Simulation summary

SnSiTe₃ [P3̄1m, #162] | r2SCAN+rVV10 | net spin moment 0.00 Bohr magnetons per atom
Al₈Fe₂Cr₂La [Fmmm, #69] | r²SCAN | mean atomic volume 16.1 A^3/atom
ZrMnPbO₅ [Pbam, #55] | r2SCAN+U+rVV10 | net spin moment 0.00 Bohr magnetons per atom
Ga₂CoMn₃ [Cmmm, #65] | r²SCAN | incompressibility 109 GPa